Computed values

Crystal; Symmetry; System; Method; Remark; Substitutional energy [eV]
monoclinic indium vanadate; C2/m, No. 12; Hg replacing In (Hg(In)) (site 1 of 2), 1 in every 4 substituted; hybrid DFT (HSE06); doubtful: it includes the strain energy of another functional's geometry; 5.66
Sc₂ZnGa; P4/mmm, No. 123; Pb replacing Ga (Pb(Ga)), 1 in every 8 substituted; DFT-PBEsol; -; 0.72
In₅Ga₂As₂Sb₅; Cm, No. 8; Ge replacing In (Ge(In)) (site 3 of 5), 1 in every 15 substituted; MACE-MPA-0 (machine-learned potential); -; 0.67
Nb₃S₄; P6₃/m, No. 176; Sn replacing Nb (Sn(Nb)), 1 in every 12 substituted; optB88-vdW; doubtful: it includes the strain energy of another functional's geometry; 3.29
TiSi₂ (titanium disilicide); P3₂12, No. 153; Nb replacing Ti (Nb(Ti)), 1 in every 9 substituted; r2SCAN+SOC; doubtful: it includes the strain energy of another functional's geometry; -0.16
Sc₅BiTe₄; C2/m, No. 12; S replacing Te (S(Te)) (site 1 of 2), 1 in every 12 substituted; hybrid DFT (HSE06); -; -2.19
gamma′-TaCo₃; -; Mo replacing Ta (Mo(Ta)), 1 in every 8 substituted; DFT (r2SCAN); -; 0.97
HfZr₄Zn₅; P4/mmm, No. 123; Ta replacing Hf (Ta(Hf)), 1 in every 4 substituted; DFT-PBEsol; -; 0.91
MnPt₄Pd₃; C2/m, No. 12; Cu replacing Pd (Cu(Pd)) (next to 4 Mn and 8 Pt), 1 in every 12 substituted; DFT (r2SCAN); doubtful; 0.04
La₂Y₂Zr₃O₁₂; R3̄, No. 148; Sc replacing La (Sc(La)), 1 in every 4 substituted; r2SCAN+SOC; doubtful: it includes the strain energy of another functional's geometry; 0.43
AlB₂P₃; Pmm2, No. 25; Ge replacing Al (Ge(Al)), 1 in every 8 substituted; DFT (LDA); doubtful: it includes the strain energy of another functional's geometry; 1.06
β-GaSe; P63/mmc; Nb substituting for Ga, 1 in 16; MACE-MPA-0+D3(BJ) (machine-learned potential); -; 1.77
PuRh₂; Fd3̄m, No. 227; Pd replacing Rh (Pd(Rh)), 1 in every 16 substituted; TM; doubtful: it includes the strain energy of another functional's geometry; -0.04
CdHg2Te3; Pm; Zn substituting for Cd (site 1 of 2), 1 in 4; PET-OMAD-S (machine-learned potential); -; 0.02
PdCu₄In; F4̄3m, No. 216; Sn replacing In (Sn(In)), 1 in every 4 substituted; vdW-DF3-opt2; doubtful: it includes the strain energy of another functional's geometry; 0.14
Ti₂Ni₂Al; P4/mbm, No. 127; Cu replacing Ni (Cu(Ni)), 1 in every 12 substituted; hybrid DFT (HSE06); doubtful: it includes the strain energy of another functional's geometry; 0.72
NaAuTe; P6₃/mmc, No. 194; Zn replacing Au (Zn(Au)), 1 in every 8 substituted; vdW-DF-cx; doubtful: it includes the strain energy of another functional's geometry; 0.14
thortveitite-type scandium pyrogermanate; C2/m, No. 12; Nb replacing Ge (Nb(Ge)), 1 in every 6 substituted; DFT-PBEsol; -; -1.39
Zn3Mo2O9; P21/m; S substituting for O (site 5 of 7), 1 in 36; DFT (r2SCAN); -; 2.53
Sc2Pd3Al; P-3m1; In substituting for Al, 1 in 8; hybrid DFT (HSE06); -; 0.25
Pd₅Sn; C2/m, No. 12; In replacing Pd (In(Pd)) (site 3 of 3), 1 in every 30 substituted; DFT-PBEsol; -; -0.53
Pd₂Si (palladium silicide); P31m, No. 157; Ni replacing Si (Ni(Si)) (site 2 of 2), 1 in every 9 substituted; DFT-PBEsol; doubtful; 2.48
Ca₅Sn₂Sb; Fmmm, No. 69; Pb replacing Sn (Pb(Sn)), 1 in every 8 substituted; DFT (r2SCAN); -; 0.22
Ni₂SnSb; Pmmn, No. 59; Al replacing Sb (Al(Sb)), 1 in every 8 substituted; DFT-PBEsol; -; -0.05
Zr2TiCN2; P3m1; Sn substituting for Zr (next to 3 C and 3 N), 1 in 8; TM; doubtful: it includes the strain energy of another functional's geometry; 5.48
Y₂RuFeSi₂; P4̄m2, No. 115; Ge replacing Si (Ge(Si)), 1 in every 8 substituted; TM; doubtful: it includes the strain energy of another functional's geometry; 0.34
zinc blende cadmium telluride; F4̄3m, No. 216; Zr replacing Cd (Zr(Cd)), 1 in every 16 substituted; PET-OMat-S (machine-learned potential); -; 0.67
Hf₂Sn₂S₇Se; Pm, No. 6; Bi replacing Sn (Bi(Sn)) (next to 4 S and 2 Se), 1 in every 4 substituted; HSE06+D3(BJ); doubtful: it includes the strain energy of another functional's geometry; 1.21
Ga₆AsSb₅; R3, No. 146; Pb replacing Ga (Pb(Ga)) (site 4 of 4), 1 in every 12 substituted; r2SCAN+rVV10; -; 1.40
Hf4Zr2CN5; C2/m; P substituting for N (site 2 of 3), 1 in 15; DFT-PBEsol; -; 3.32
Ca₂Ag₅Zn₅; Pmmm, No. 47; Sr replacing Ca (Sr(Ca)) (next to 10 Ag and 8 Zn), 1 in every 4 substituted; vdW-DF-C09; doubtful: it includes the strain energy of another functional's geometry; 0.02
NiCuZnAl; P4mm, No. 99; Pb replacing Al (Pb(Al)), 1 in every 8 substituted; DFT-PBEsol; -; 2.66